DFT results

r2SCAN on HSE06 geometries predicts that Cu in an interstitial position (Cu_i) in α-quartz silica [P3_221] (charge +2, spin 1/2, about C1 symmetry, nucleus: O with 2 Si at 1.65 to 1.67 Å and 1 Cu at 2.26 Å, 2.26 Å from the atom with the most spin) (remark: in a test radical the isotropic part was over 25% off the all-electron value) has an isotropic hyperfine interaction with the oxygen-17 nucleus of -22.3 MHz and an electron–nuclear dipolar coupling constant T for ¹⁷O (A∥ = A_iso + 2T) of -8.37 MHz.
DD-PBE0 on HSE06 geometries gives a Si–O defect pair (Si_Hf–O_i) in baddeleyite-type hafnia (charge -1, spin 1/2, about C1 symmetry, nucleus: O with 1 Si at 1.63 Å and 1 Hf at 2.23 Å, part of the defect, 1.98 Å from the atom with the most spin) (remark: this charge is never the stable one) an isotropic hyperfine interaction with the oxygen-17 nucleus of -88.4 MHz, an electron–nuclear dipolar coupling constant T for ¹⁷O (A∥ = A_iso + 2T) of -78.6 MHz, a nuclear quadrupole coupling constant of ¹⁷O of -6.46 MHz and a Voronoi spin population of the atom of 0.462 electrons.